First-principles data

Crystal & Symmetry & Theory & Result \\
\hline
Ag$_6$CuF$_{12}$ & #148 & DFT-r2SCAN & computed band gap E$_g$ 0.00 eV \\
Ag2Au4Sb & I4/mmm & DFT-r2SCAN & average Bader volume per Ag atom 15.8 Å³; average Bader volume per Au atom 20.2 Å³; average Bader volume per Sb atom 22.5 Å³ \\
La$_3$NpO$_7$ & #2 & DFT-r2SCAN & m$_e$* 30.00 m_e \\
C$_{12}$H$_{18}$Cl$_3$NO$_2$Si$_2$Ti & #2 & r²SCAN+rVV10 & average partial charge on chlorine by Bader partitioning -0.59 e \\
NaAg$_2$BiI$_6$ & #146 & r²SCAN+rVV10 & atomic volume 35.6 Å³ per atom \\
Hf$_8$Pd$_3$In & #123 & DFT-r2SCAN & formation energy per atom -0.44 eV per atom \\
Rh$_2$B & #43 & DFT-r2SCAN & average partial charge on rhodium by Bader partitioning -0.06 e; average partial charge on boron by Bader partitioning 0.13 e \\
Ca$_2$AcPaSb$_4$ & #10 & r²SCAN+rVV10 & effective electron mass at 4° to the [101] direction 0.52 m_e; electron mass parallel to the b-axis 0.63 m_e; effective electron mass at 2° to the [10$\bar{1}$] direction 3.2 m_e \\
Rb$_2$PdF$_5$ & #123 & DFT-r2SCAN & shortest Pd–F distance 1.96 Å; shortest Rb–F distance 3.01 Å \\
Y$_4$RhIn$_3$ & #123 & DFT-r2SCAN & average Bader volume per Y atom 17.5 Å³; average Bader volume per Rh atom 27.8 Å³; average Bader volume per In atom 33.7 Å³ \\
Sc$_2$Ni$_3$Ge & #194 & DFT-r2SCAN & spectral width of the hyperbolic regime 0.00 eV; average interband ε₂ between 800 and 2500 nm 41 \\
Ca$_3$Mg$_2$Ni$_7$ & #166 & DFT-r2SCAN & wavelength at the reflectance minimum 420 nm; reflectance at the dip 43 % \\
Sc$_5$Zr$_4$ & #139 & DFT-r2SCAN & Sc–Sc nearest-neighbor distance 3.18 Å; shortest Sc–Zr distance 3.20 Å \\
AuRuTe$_4$ & #10 & r²SCAN+rVV10 & average Bader volume per Au atom 23.9 Å³; average Bader volume per Ru atom 17.8 Å³; average Bader volume per Te atom 28.9 Å³ \\
Y$_3$Ni$_8$Rh & #166 & DFT-r2SCAN & number of electrons in occupied 4d states per Y atom 2.2; occupied Y 4d band centre relative to E$_F$ -2.69 eV; number of electrons in occupied 3d states per Ni atom 8.8; occupied Ni 3d band centre relative to E$_F$ -1.96 eV; number of electrons in occupied 4d states per Rh atom 8.4; occupied Rh 4d band centre relative to E$_F$ -2.73 eV \\
AgCdScBr6 & P-31c & r²SCAN+rVV10 & Sc quadrupolar coupling magnitude 0.550 MHz; Sc NQR frequency ν$_{NQR}$ (highest line) 0.118 MHz; principal component of the electric field gradient at the bromine site -18.6 ×10²¹ V/m²; η of the EFG at Br 0.37; Br quadrupolar coupling magnitude 139 MHz; Br NQR frequency ν$_{NQR}$ (highest line) 70.9 MHz \\